Simulation summary

tetragonal Sr2CaPBi in No. 123 / PET-OMAD-S (machine-learned potential) / elastic stiffness c44: 18.30 GPa / Poisson's ratio (Hill): 0.223 / longitudinal wave speed c_L in a polycrystal: 3.932 km s⁻¹ / transverse acoustic velocity v_T in polycrystalline form: 2.348 km s⁻¹ / elastic Debye temperature θ_D: 236.8 K
tetragonal B7N4P3 in No. 119 / PET-MAD-S 1.6 (machine-learned potential) / elastic stiffness c44: 262.5 GPa / Poisson's ratio (Hill): 0.162 / empirically estimated Vickers hardness: 32.62 GPa / longitudinal wave speed c_L in a polycrystal: 12.78 km s⁻¹ / transverse acoustic velocity v_T in polycrystalline form: 8.112 km s⁻¹ / elastic Debye temperature θ_D: 1322 K
Mn2Sb3 in R-3c / PET-OMat-S (machine-learned potential) / elastic stiffness c44: 58.11 GPa / Poisson's ratio (Hill): 0.276 / longitudinal wave speed c_L in a polycrystal: 3.393 km s⁻¹ / transverse acoustic velocity v_T in polycrystalline form: 1.886 km s⁻¹ / elastic Debye temperature θ_D: 226.7 K
B6PAs3Sb2 in P3m1 / PET-OMat-S (machine-learned potential) / elastic stiffness c44: 95.17 GPa / Poisson's ratio (Hill): 0.165 / empirically estimated Vickers hardness: 15.51 GPa / longitudinal wave speed c_L in a polycrystal: 7.024 km s⁻¹ / transverse acoustic velocity v_T in polycrystalline form: 4.451 km s⁻¹ / elastic Debye temperature θ_D: 590.2 K
hexagonal NbTe in No. 194 / PET-OMAD-S (machine-learned potential) / elastic stiffness c44: 134.5 GPa / Poisson's ratio (Hill): 0.275 / longitudinal wave speed c_L in a polycrystal: 4.921 km s⁻¹ / transverse acoustic velocity v_T in polycrystalline form: 2.740 km s⁻¹ / elastic Debye temperature θ_D: 329.4 K
tetragonal Zn3Be2S4Se in No. 119 / SevenNet-l3i5+D3(BJ) (machine-learned potential) / elastic stiffness c44: 49.57 GPa / Poisson's ratio (Hill): 0.307 / longitudinal wave speed c_L in a polycrystal: 5.740 km s⁻¹ / transverse acoustic velocity v_T in polycrystalline form: 3.027 km s⁻¹ / elastic Debye temperature θ_D: 386.1 K
trigonal InGaS2 in No. 156 / MACE-MPA-0+D3(BJ) (machine-learned potential) / elastic stiffness c44: 10.22 GPa / Poisson's ratio (Hill): 0.231
trigonal SnGeSi4 in No. 164 / SevenNet-l3i5 (machine-learned potential) / elastic stiffness c44: 30.96 GPa / Poisson's ratio (Hill): 0.295 / empirically estimated Vickers hardness: 5.265 GPa / longitudinal wave speed c_L in a polycrystal: 5.762 km s⁻¹ / transverse acoustic velocity v_T in polycrystalline form: 3.106 km s⁻¹ / elastic Debye temperature θ_D: 361.6 K
Hf4Mo in R-3m / PET-OMat-S (machine-learned potential) / elastic stiffness c44: 34.87 GPa / Poisson's ratio (Hill): 0.338 / longitudinal wave speed c_L in a polycrystal: 3.586 km s⁻¹ / transverse acoustic velocity v_T in polycrystalline form: 1.772 km s⁻¹ / elastic Debye temperature θ_D: 215.7 K
rhombohedral MoW6Al in No. 166 / EAM (force field) / elastic stiffness c44: 113.1 GPa / Poisson's ratio (Hill): 0.298 / longitudinal wave speed c_L in a polycrystal: 5.122 km s⁻¹ / transverse acoustic velocity v_T in polycrystalline form: 2.745 km s⁻¹ / elastic Debye temperature θ_D: 360.2 K
MgIrNiGa in F-43m / vdW-DF-C09 / elastic stiffness c44: 110.8 GPa / Poisson's ratio (Hill): 0.367
tetragonal Fe3Pd5 in No. 123 / PET-OMat-S (machine-learned potential) / elastic stiffness c44: 87.63 GPa / Poisson's ratio (Hill): 0.301 / longitudinal wave speed c_L in a polycrystal: 4.670 km s⁻¹ / transverse acoustic velocity v_T in polycrystalline form: 2.492 km s⁻¹ / elastic Debye temperature θ_D: 342.2 K
ZnPd2In in Fm-3m / DFT-PBEsol / elastic stiffness c44: 62.52 GPa / Poisson's ratio (Hill): 0.430
ScPt5Sb in P4/mmm / PET-MAD-S 1.6 (machine-learned potential) / elastic stiffness c44: 51.43 GPa / Poisson's ratio (Hill): 0.327 / longitudinal wave speed c_L in a polycrystal: 3.858 km s⁻¹ / transverse acoustic velocity v_T in polycrystalline form: 1.955 km s⁻¹ / elastic Debye temperature θ_D: 251.7 K
VCoFe in P4/nmm / MACE-MPA-0 (machine-learned potential) / elastic stiffness c44: 96.01 GPa / Poisson's ratio (Hill): 0.355
tetragonal SrCuZnGe2 in No. 119 / PET-OMat-S (machine-learned potential) / elastic stiffness c44: 33.70 GPa / Poisson's ratio (Hill): 0.258 / longitudinal wave speed c_L in a polycrystal: 4.215 km s⁻¹ / transverse acoustic velocity v_T in polycrystalline form: 2.409 km s⁻¹ / elastic Debye temperature θ_D: 295.0 K